formula, space group, case, functional, result
SrTiN2, P4/nmm, -, a thermal average over PBEsol's bands (fitted to HSE06's), n-type conductivity effective mass 0.30 m₀
ordered Sr0.5Ca0.5O2, "C2, monoclinic", "gap: HSE06, wavelength: 589, thickness: 500", "r2SCAN with independent particles and HSE06's gap, at long wavelengths", n(0) (IPA) 1.725; independent-particle birefringence Δn in the long-wavelength limit 0.176
WAl, P4/nmm, -, "the Boltzmann equation for a metal (on r2SCAN's electron-phonon coupling, with PBEsol's spin-orbit correction)", "r2SCAN electron mean free path at 300 K, including any spin-orbit correction 8.4 nm; phonon-limited electrical resistivity at 300 K 18.15 μΩ cm; r2SCAN resistivity of a square wire of width 8 nm at 300 K, including any spin-orbit correction 30.3 μΩ cm; Drude relaxation time at 300 K (r2SCAN, with any spin-orbit correction) 14.0 fs; r2SCAN electrical resistivity anisotropy ratio (max/min, including any SOC correction) 2.83; r2SCAN electron-phonon resistivity at 300 K in the lowest-resistivity direction, including any SOC correction 14.24 μΩ cm"
Hg3BeTe4, I-42m, -, r2SCAN, bulk modulus 44 GPa
BaTeS3, "Pnma, orthorhombic", -, "AMSET without the carriers' screening of phonons (r2SCAN's bands fitted to HSE06's, with spin-orbit coupling)", "relative contribution of polar optical phonons to hole scattering in the pure crystal at 900 K 99 %; AMSET p-type PF_best/PF_worst at 900 K and the optimal doping for the best axis 2.9; maximum p-type power factor along the best axis at 900 K from AMSET 6.5 μW/(cm K²); AMSET-predicted p-type electrical conductivity at a carrier density of 10¹⁹ cm⁻³ and T = 900 K 1 S/cm; μ_h (p = 10¹⁹ cm⁻³, 900 K, AMSET) 1 cm²/(V s)"
Mn3WO6, "R-3, rhombohedral", -, r2SCAN+U, "noncollinear stabilization energy relative to the most stable collinear configuration 0.8 meV per magnetic atom; non-collinear energy gain ΔE at fixed cell and atomic positions 1.0 meV per magnetic atom; energy lowering from the most stable planar or collinear to a non-coplanar spin structure 0.0 meV per magnetic atom; stabilization energy of the most stable spin configuration found, collinear or not, relative to the trial's own configuration 1.5 meV per magnetic atom; angle between the closest noncollinear magnetic moments 120 °; net magnetic moment per magnetic atom with unconstrained spin directions 0.00 μ_B"
Ba5YO6, "C2/m, monoclinic", -, r2SCAN, width of the transparency window above the lowest plasmon 2.82 eV; spectral bandwidth of optical hyperbolicity 0.00 eV; chroma C* 16; lightness index L* 24; redness (a*) -2; CIE 1976 colour parameter b* -16
Sr2AuN, "Cmcm, orthorhombic", -, "r2SCAN, from the Fermi surface", direction-averaged plasma frequency 0.83 eV
ScNi4Zn8, "I4/mmm, tetragonal", element: Sc, "r2SCAN, harmonic", "lowest optical phonon frequency ω_opt(Γ) in r2SCAN (< 0 if imaginary) 63 cm^-1; r2SCAN maximum zone-center phonon frequency without the nonanalytic correction 307 cm^-1; r2SCAN frequency of the softest cell-doubling mode (imaginary shown as negative) 59 cm^-1; wavenumber of the largest imaginary mode at the r²SCAN level (written as negative, 0 if absent) 0 cm^-1; maximum phonon frequency (r2SCAN) 327 cm^-1; average phonon frequency ⟨ω⟩ calculated with r2SCAN 164 cm^-1"
ScNbN2, "P6_3/mmc, hexagonal", -, r2SCAN, shear modulus G 203 GPa; modulus of elasticity in tension 491 GPa
In3Se2S2, "C2/m, monoclinic", -, r2SCAN+rVV10, current spin polarization (I_maj − I_min)/(I_maj + I_min) 0.00 %; rms group velocity of electrons at the Fermi energy 8.21 10⁵ m/s; smallest principal value of the plasma frequency tensor 1.80 eV; ρλ figure of merit 33.3 10⁻¹⁶ Ω m²; ρλ along the best axis 24.4 10⁻¹⁶ Ω m²; ρ × λ (worst-case axis) 117.8 10⁻¹⁶ Ω m²
α-gallium orthophosphate, "P3_121, trigonal", -, r2SCAN+rVV10, magnetization M 0.00 μB per atom
AlB, "R3m, rhombohedral", -, "r2SCAN, from the Fermi surface", direction-averaged plasma frequency 8.44 eV
Ti5Au2C3, "R-3m, rhombohedral", -, r2SCAN, mean imaginary relative permittivity ε″ due to interband transitions in the 800–2500 nm range 44.4; ⟨σ_abs⟩/V over the 700–1350 nm band for a small sphere in H₂O 5.4 μm² per μm³; ⟨σ_abs⟩/V over the 400–700 nm band for a small sphere in H₂O 15.4 μm² per μm³
K2NiF4-type dibarium stannate, -, -, r2SCAN, bulk modulus 110 GPa
wolframite indium orthotantalate, "P2/c, monoclinic", "temperature: 300, grain: 20, mass of: Ta, mass: 49.0", "Boltzmann equation in r2SCAN, with Ta's mass set to 49", "orientation-averaged phonon thermal conductivity at 300 K from the Boltzmann transport equation using r²SCAN and a modified mass for one element 11.53 W/m·K; maximum directional κ_L at 300 K from the r2SCAN phonon Boltzmann transport equation with one element's mass modified 14.40 W/m·K; lowest directional κ_L at 300 K (r2SCAN, phonon BTE, mass of one element altered) 8.61 W/m·K; κ_L,max/κ_L,min at 300 K (r²SCAN, BTE, mass of one element modified) 1.67; mean phonon thermal conductivity of the isotopically pure crystal at 300 K from the Boltzmann transport equation in r2SCAN, with the mass of one element altered 11.54 W/m·K; mean relative phonon linewidth at 300 K (BTE, r2SCAN, one element's mass changed) 1.42 %"